DFT-PBEsol run on Al2TeSe4 (I4/m), P = 1 GPa finished: average volume per atom = 24.1 Å3/atom
HISS run on Ba-Ag-Ga compound BaAgGa3 (Fmm2) finished: density of states within about 0.4 eV of the Fermi energy = 0.342 states/eV per atom
hybrid DFT (HSE06) run on magnesium zirconium titanium oxide (Mg2Zr3TiO10) (Cm) finished: calculated electronic band gap = 5.13 eV
DFT-PBEsol run on MgCd2Zn5Se8 (P3m1) finished: polycrystalline shear modulus in the Voigt-Reuss-Hill approximation = 21.09 GPa, VRH-averaged elastic modulus E = 56.40 GPa, elastic stiffness coefficient c11 = 86.23 GPa, elastic stiffness coefficient c12 = 44.75 GPa, elastic stiffness coefficient c13 = 37.70 GPa
PET-OMat-S (machine-learned potential) run on strontium palladium arsenide (SrPd2As2) (I4/mmm), using the SrCo2As2 cell parameters (remark: without LO-TO splitting) finished: highest Γ-point phonon frequency = 213 cm^-1
PBEsol+DMFT run on Pd3TeS4Se (R3) finished: maximum long-time d-shell magnetic moment in the paramagnetic phase = 0.052 Bohr magnetons, instantaneous d-shell moment (maximum over sites) = 0.960 Bohr magnetons, effective mass enhancement = 1.037
DFT (r2SCAN) run on RuCoPbO6 (P312) finished: density of states within about 0.2 eV of the Fermi energy = 0.283 states/eV per atom, degree of spin polarisation around EF = 78.11 %, max. atomic spin moment ms = 1.001 Bohr magnetons
MACE-MPA-0 (machine-learned potential) run on CdHg2ZnTe2S2 (Amm2) finished: B0 = 40 GPa
HSE06+BSE run on zinc-blende gallium nitride (F-43m), (001) biaxial strain, ε = -1.6% finished: index of refraction at 589 nm (excitons included) = 2.511 [experiment: unstrained GaN (sphalerite, F-43m): refractive index 2.3 (298 K, average between LO phonon and gap (n infinity))]
LDA (VWN) run on Zr-Pd compound Zr2Pd (Fmmm) finished: density of states within about 0.4 eV of the Fermi energy = 0.741 states/eV per atom
DFT (r2SCAN) run on MgZrO3 (magnesium zirconate) (R-3) (remark: without LO-TO splitting) finished: highest Γ-point phonon frequency = 662 cm^-1
rev-vdW-DF2 run on Sn2Cd4SeTe5 (P3m1) finished: average volume per atom = 29.5 Å3/atom
DFT-PBEsol run on Zr2CuP (Amm2) finished: average volume per atom = 16.6 Å3/atom
DFT (r2SCAN) run on InBi2O4Br (P4/mmm) finished: average volume per atom = 16.9 Å3/atom
r2SCAN-L run on cesium yttrium selenide (CsYSe2) (R-3m) finished: average volume per atom = 32.3 Å3/atom
MACE-MPA-0 (machine-learned potential) run on La-Ta-Nb-Ir compound La2Ta3NbIr4 (C222) finished: E_form = -0.61 eV per atom
vdW-DF2 run on lanthanum gallium germanide (La2GaGe3) (C2) (remark: doubtful: it relaxed to a cell whose proportions differ from the given one's by over 8%) finished: average volume per atom = 26.8 Å3/atom
DFT-PBEsol run on La-Tl-Al-Ga compound La6Tl4AlGa (C2/m) (remark: doubtful: it relaxed to a cell whose proportions differ from the given one's by over 8%) finished: average volume per atom = 28.8 Å3/atom
optB88-vdW run on Sn4CdS3Se2 (I4mm) finished: density of states within about 0.2 eV of the Fermi energy = 0.039 states/eV per atom
GLLB-SC run on MgCN2 (magnesium cyanamide) (R-3m), under uniaxial strain of -3% in the [11-20] direction, other dimensions fixed finished: calculated minimum direct band gap = 6.955 eV
PET-OMat-S (machine-learned potential) run on Na2RbPS4 (I-42m) finished: B0 = 22 GPa
DFT-PBEsol run on In2AlGaTeSe3 (Cm) finished: B0 = 23 GPa
DFT-PBEsol run on AgPtPd2 (P4/mmm) (remark: without LO-TO splitting) finished: highest Γ-point phonon frequency = 219 cm^-1
SevenNet-0 (machine-learned potential) run on BaSnSeTe (Pmm2) finished: polycrystalline shear modulus in the Voigt-Reuss-Hill approximation = 7.79 GPa, VRH-averaged elastic modulus E = 21.17 GPa, polycrystalline Poisson's ratio ν (Hill average) = 0.358, longitudinal acoustic velocity (polycrystalline average) = 2.678 km/s, vt (polycrystal) = 1.259 km/s, Debye temperature ΘD from the average sound velocity = 124.3 K
r2SCAN+D3(BJ) run on C2F4 (TFE) (P21/c), P = 4 GPa finished: calculated minimum direct band gap = 5.760 eV
DFT-PBEsol run on iron cobalt boride (Fe3CoB2) (Fmm2) finished: average volume per atom = 8.5 Å3/atom
DFT (r2SCAN) run on ScSb2InO6 (R3) (remark: doubtful) finished: E_form = -2.06 eV per atom
PBEsol+SOC run on Ba2InTaO6 (barium indium tantalate) (Fm-3m) finished: calculated electronic band gap = 4.21 eV
BLYP run on VPt (Pm-3m) (remark: doubtful) finished: average electron speed at the Fermi level = 2.928 10⁵ m/s, degree of spin polarisation around EF = 54.85 %
PET-OMAD-S (machine-learned potential) run on Ca-Au-Ga-Al compound CaAu2GaAl (I-4m2) (remark: without LO-TO splitting) finished: highest Γ-point phonon frequency = 256 cm^-1
r2SCAN+SOC run on SrCo2In2 (I4/mmm) finished: density of states within about 0.2 eV of the Fermi energy = 0.743 states/eV per atom
DFT (r2SCAN) run on LiCd2AlSe4 (I-42m) finished: E_form = -1.01 eV per atom